| Compound | Case | Functional | Remark | Result |
|---|---|---|---|---|
| amorphous In-Zn-O with In:Zn = 1:3 | O atom (bonded to 1 In and 3 Zn at 1.94 to 2.20 Å), pristine structure from quench run 2 | HSE06 on r²SCAN geometries | such values missed their lab check; a learned potential made the glass | electric quadrupole coupling constant C_Q of the O-17 nucleus 1.67 MHz |
| CH$_4$ on clean anatase TiO$_2$(101) | molecularly adsorbed at 0.86 per nm² | RPBE-D3//r²SCAN+rVV10 | - | adsorption energy E$_{ads}$ (negative = exothermic) -0.25 eV |
| gaseous Sb(SiMe3)Cl2 | - | PBE0-D3(BJ) | - | Sb-Si bond distance, center to ligand 2.612 Å; Sb-Cl bond distance, center to ligand 2.366 Å; partial charge on the central Sb from IAO population analysis 0.65 e; QTAIM charge on the central Sb 0.85 e |
| adsorbed AlCl₃ on bare W(110) | coverage 0.88 per nm², intact | vdW-DF2 | the same calculation in r2SCAN+rVV10 missed its lab check; counts from the monomer, though the vapour can be largely dimers; at best metastable, as a reacted form is lower in r2SCAN+rVV10 | adsorption energy E$_{ads}$ (negative = exothermic) -1.66 eV |
| low-density amorphous InGaZnO$_4$ (5.53 g/cm³) | O atom (bonded to 1 Ga and 2 Zn; 2.69 Å from the defect) at interstitial H (charge +1; as a hydroxyl; nearest metals Zn at 2.5 Å, Ga at 2.7 Å, In at 2.8 Å, Zn at 2.9 Å and Zn at 3.0 Å) | LAK on r²SCAN geometries | such values missed their lab check; a learned potential made the glass | electric quadrupole coupling constant C_Q of the O-17 nucleus 4.77 MHz |
| isolated neutral Se–Os atom pair | lowest-energy state found, with respect to the isolated atoms | scalar-relativistic Hartree-Fock | not checked against measurements | pair interaction energy at an interatomic distance of 0.8 Å 531.0 eV; pair interaction energy at an interatomic distance of 0.9 Å 328.5 eV; pair interaction energy at an interatomic distance of 1 Å 207.2 eV |
| pristine α-Al$_2$O$_3$(0001) | ordered monolayer of the carboxylic acid C19H38O2 (R-COOH → RCOO* + H*, R = octadecyl, H* on a surface anion) | r²SCAN+rVV10 on rev-vdW-DF2 geometries | not checked against measurements; a small difference, which magnifies errors; at one density or more, a surface atom has sunk, which raises the work function, and another form may be as low | grafting energy per additional molecule between grafting densities of 2.56 and 3.41 nm⁻² (negative = favourable) -4.7 eV |
| the gas-phase dissociative electron attachment e⁻ + GeHEt2 → GeHEt⁻ + C2H5 | - | B2GP-PLYP-D3(BJ)//ωB97X-D3(BJ) | not checked against measurements | 0 K thermochemical limit for the reaction 1.19 eV |